Simulation summary

* rock-salt HfN (space group Fm-3m), Zr substituting for Hf, 3.7% Zr: DFT (PBE) density of states within about 0.4 eV of the Fermi level 0.289 states/eV per atom
* Hf3ZrN4 (space group Pmmm): rev-vdW-DF2 density of states within about 0.4 eV of the Fermi level 0.294 states/eV per atom
* TaMoS2Se2 (space group P-6m2), As substituting for S, 1 in 8: PBE+D3(BJ) density of states within about 0.4 eV of the Fermi level 0.452 states/eV per atom
* D023 HfAl3 (space group I4/mmm), Nb substituting for Hf, 12.5% Nb: DFT (PBEsol) density of states within about 0.4 eV of the Fermi level 0.294 states/eV per atom